Simulation summary

HLE16 run on orthorhombic SrPbSnO₄ (space group No. 63) finished: hole conductivity effective mass (directional harmonic mean) = 1.479 m0
LDA run on orthorhombic LiAgCu₄Ga₂S₈ (space group No. 38), +2% equibiaxial strain in (010), other strain components zero finished: theoretical band gap = 0.00 eV